Computed values

## CdPdAu6 (I4/mmm)
r²SCAN results
unit cell dimension a: 4.083 Å
unit-cell edge length c: 16.68 Å
crystal density: 16.72 g/cm3
mean nearest-neighbour distance: 2.888 Å
min. Cd–1NN distance: 2.887 Å
longest Cd–X distance (X = first-shell neighbor): 2.899 Å

## B3 Mo1 (#166)
r²SCAN results
unit cell dimension a: 5.206 Å
unit-cell edge length c: 9.350 Å
crystal density: 5.829 g/cm3
mean nearest-neighbour distance: 1.871 Å

## α-cristobalite SiO₂ (#92)
GGA-PBEsol results
unit cell dimension a: 5.047 Å
unit-cell edge length c: 7.037 Å
crystal density: 2.226 g/cm3
mean nearest-neighbour distance: 1.620 Å
minimum nearest-neighbour distance for Si: 1.620 Å
experimental value: a = 4.97, c = 6.93 Å (α-cristobalite, 298 K), density 2.26 g/cm³ (cristobalite, X-ray density, phase in fly ash sintered at 1200 C, X-ray diffraction)

## As2 In5 N2 P1 (#160)
r²SCAN results
unit cell dimension a: 3.960 Å
unit-cell edge length c: 49.35 Å
crystal density: 5.819 g/cm3
mean nearest-neighbour distance: 2.366 Å

## C4 Si3 Ti1 (#156), +0.8% [0001] uniaxial strain
r²SCAN results
unit cell dimension a: 3.123 Å
unit-cell edge length c: 10.48 Å
crystal density: 3.379 g/cm3
mean nearest-neighbour distance: 1.910 Å
min. C–1NN distance: 1.889 Å
longest C–X distance (X = first-shell neighbor): 2.092 Å

## Cr1 Ga2 S4 (#164)
r2SCAN+rVV10 results
unit cell dimension a: 3.667 Å
unit-cell edge length c: 12.15 Å
crystal density: 3.753 g/cm3
mean nearest-neighbour distance: 2.296 Å
experimental value: Cr1 Ga2 S4 (spinel, Fd-3m): density 4.31 g/cm³ (X-ray density)

## As4 Cd1 Ge1 In2 (#121)
GGA-PBEsol results
unit cell dimension a: 6.019 Å
unit-cell edge length c: 11.73 Å
crystal density: 5.581 g/cm3
mean nearest-neighbour distance: 2.518 Å
mean interatomic distance between arsenic and its 4 nearest neighbouring atoms: 2.587 Å

## In1 N3 Sc2 (#71), biaxially strained by +1.6% in the (010) plane
r²SCAN results
unit cell dimension a: 3.290 Å
lattice parameter b: 4.515 Å
unit-cell edge length c: 9.797 Å
crystal density: 5.632 g/cm3
mean nearest-neighbour distance: 2.254 Å
min. N–1NN distance: 2.253 Å

## ordered CdSe₀.₅Te₀.₅ (#26)
GGA-PBEsol results
unit cell dimension a: 4.449 Å
lattice parameter b: 7.680 Å
unit-cell edge length c: 7.268 Å
crystal density: 5.769 g/cm3
mean nearest-neighbour distance: 2.682 Å

## Ag1 K1 O2 (#15)
HSE results
unit cell dimension a: 6.810 Å
lattice parameter b: 8.653 Å
unit-cell edge length c: 5.785 Å
crystal density: 3.699 g/cm3
mean nearest-neighbour distance: 2.168 Å
β angle of the conventional unit cell: 109.5 °

## ordered Sr₀.₈Ca₀.₂Te (#139)
r²SCAN results
unit cell dimension a: 4.703 Å
unit-cell edge length c: 33.19 Å
crystal density: 4.653 g/cm3
mean nearest-neighbour distance: 3.283 Å

## Hf1 O3 Sr1 (#63), biaxially strained by -1.5% in the (001) plane
r²SCAN results
unit cell dimension a: 3.158 Å
lattice parameter b: 10.65 Å
unit-cell edge length c: 7.841 Å
crystal density: 7.912 g/cm3
mean nearest-neighbour distance: 2.165 Å
min. Sr–1NN distance: 2.463 Å
experimental value: unstrained Hf1 O3 Sr1 (perovskite): density 7.74 g/cm³ (from unit-cell volume)

## Sc3 Sn2 Zr1 (#115)
r²SCAN results
unit cell dimension a: 4.260 Å
unit-cell edge length c: 7.848 Å
crystal density: 5.403 g/cm3
mean nearest-neighbour distance: 3.007 Å

## S1 Se1 Si1 (#12)
r2SCAN+D3(BJ) results
unit cell dimension a: 11.29 Å
lattice parameter b: 5.674 Å
unit-cell edge length c: 5.643 Å
crystal density: 2.945 g/cm3
mean nearest-neighbour distance: 2.181 Å
β angle of the conventional unit cell: 119.8 °
experimental value: S1 Se1 Si1 (phase not stated): density 2.67 g/cm³ (orthorhombic, shock-synthesised, X-ray density)

## Co1 Ge2 Ir1 (#31), -2% [010] uniaxial strain
r²SCAN results
unit cell dimension a: 3.541 Å
lattice parameter b: 5.287 Å
unit-cell edge length c: 6.177 Å
crystal density: 11.38 g/cm3
mean nearest-neighbour distance: 2.402 Å
min. Ir–1NN distance: 2.407 Å

## Ir1 Ta1 Zr2 (#65)
r²SCAN results
unit cell dimension a: 4.677 Å
lattice parameter b: 4.682 Å
unit-cell edge length c: 6.944 Å
crystal density: 12.13 g/cm3
mean nearest-neighbour distance: 2.883 Å
mean interatomic distance between iridium and its 8 nearest neighbouring atoms: 2.852 Å